Calculated properties

Within PBEsol on r2SCAN+rVV10 geometries, a freestanding Hf₀.₅Zr₀.₅O₂ membrane with (111) faces and 3 cation layers, derived from the polar oIII polymorph (Pca2_1) (spontaneous polarization along c, Hf and Zr on alternating atomic planes, 2:1 F-for-O exchange, 4 O replaced per 45 Å² of each surface) (remark: not checked against measurements) is found to have an energy of the crystal that it was cut from relative to the bulk monoclinic (P21/c) phase of 55.2 meV per cation.

a slab model of the tetragonal HfO₂ (001) surface (P42/nmc, free-standing, 4 cation layers) (hkl for a 3.6 × 3.6 × 5.2 Å cell, adsorbate-free, in-plane cell optimized, areas quoted as cleaved) was studied in r2SCAN+rVV10 (remark: not checked against measurements), where its energy of the crystal that it was cut from relative to the bulk monoclinic (P21/c) phase equals 127.8 meV per cation.

Within LDA on r2SCAN+rVV10 geometries, a slab model of the tetragonal ZrO₂ (110) surface (P42/nmc, free-standing, 6 cation layers) (hkl for a 3.6 × 3.6 × 5.2 Å cell, 1 O_ads (peroxo) per 26 Å² cell per side) (remark: not checked against measurements) is found to have an energy of the crystal that it was cut from relative to the bulk monoclinic (P21/c) phase of 54.7 meV per cation.